- InAl3P4 (space group P-43m), Cu on Al's site, an ordered alloy: DFT (r2SCAN) nearest-neighbour distance d$_{NN}$ of Cu (neighbour: P), charge 0 2.32 angstrom, copper displacement from the lattice site in the 0 charge state 0.02 angstrom, nearest-neighbour distance d$_{NN}$ of Cu (neighbour: P), charge -1 2.33 angstrom, copper displacement from the lattice site in the -1 charge state 0.01 angstrom, nearest-neighbour distance d$_{NN}$ of Cu (neighbour: P), charge -2 2.31 angstrom, copper displacement from the lattice site in the -2 charge state 0.01 angstrom